Simulation summary

With harmonic transition-state theory on optB88-vdW//rev-vdW-DF2, we obtain for the reaction AlCpI* → Al(Cp)* + I* on Al-terminated θ-CuAl2(001) (remark: the same calculation in rev-vdW-DF2 missed its lab check on barriers; the saddle has no imaginary mode on a rigid slab) a log10 of the forward rate constant in s⁻¹ (200 °C) of 8.1, a log10 of the forward rate constant in s⁻¹ (300 °C) of 8.5, a log10 of the forward rate constant in s⁻¹ (400 °C) of 8.8 and a log10 of the backward rate constant in s⁻¹ (300 °C, per site at unit coverages) of 9.8.